* monoclinic Ge1 N8 Si5 (space group No. 6): rev-vdW-DF2 (remark: doubtful: it includes the strain energy of another functional's geometry) formation energy from the elements -1.0 eV atom⁻¹
* monoclinic Ni1 S4 Ti2 (space group No. 12): GGA-PBE formation energy from the elements -1.2 eV atom⁻¹
* Ag3NbS4 (space group P-43m): GGA-PBEsol formation energy from the elements -0.5 eV atom⁻¹
* ZrTi3N4 (space group C2/m): r2SCAN meta-GGA (remark: doubtful: it includes the strain energy of another functional's geometry) formation energy from the elements -1.9 eV atom⁻¹
* tetragonal Ge2 Hf1 O8 Zr1 (space group No. 119): GGA-PBE (remark: doubtful: it includes the strain energy of another functional's geometry) formation energy from the elements -2.5 eV atom⁻¹
* tetragonal Ir1 Ni1 Si2 (space group No. 99): r2SCAN meta-GGA formation energy from the elements -0.5 eV atom⁻¹
* tetragonal Cr1 O5 P1 (space group No. 85): GGA-PBEsol formation energy from the elements -2.0 eV atom⁻¹
* Ti4AlGeC2 (space group P-6m2): r²SCAN+rVV10 (remark: doubtful: it includes the strain energy of another functional's geometry) formation energy from the elements -0.9 eV atom⁻¹